| formula | space group | theory | result |
|---|---|---|---|
| MgHgSe2 | Pmn2_1, no. 31 | HSE06 | computed E_g (direct) 1.35 eV; computed SOC-corrected band gap 1.29 eV |
| Cu8MnTa10F60 | I4/m, no. 87 | r2SCAN+U | crystallographic density D_x 3.02 g/cm3; signed distance to the hull of all other phases (positive above) 63 meV/atom |
| CoInIrS4 | P2/c | r2SCAN+rVV10 | largest atom-resolved magnetic moment 2.15 Bohr magnetons; magnetic polarization J 0.00 T; energetic preference for ferromagnetism over the lowest-lying alternative ordering -97 meV per magnetic atom |
| lanthanum tantalum oxynitride | Imma, no. 74 | r2SCAN+rVV10 | net magnetization 0.0 μB per atom |